Within SCAN0, lead barysilite (Pb₃Si₂O₇) is found to have a calculated smallest direct gap of 4.440 eV. Within MVS, trigonal ordered Cd₀.₇₅Zn₀.₂₅Se₀.₂₅Te₀.₇₅ (P3m1) is found to have an electron effective mass of 0.19 m_e. Within r2SCAN, tetragonal NbFe₂Al (P4/mmm) is found to have a density of 7.487 g/cm³, a mean distance to the nearest neighbour of 2.553 Å, a lattice constant a of 2.977 Å, a lattice constant c of 5.797 Å and a mean distance from the Nb site to its 8 nearest neighbours of 2.561 Å. Within r2SCAN, orthorhombic ZrTiIr (Imma) (biaxially strained by +0.5% in the (001) plane) is found to have a longest distance from Ir to its first shell of neighbours of 3.179 Å and a strain normal to the (001) plane of -0.486 %.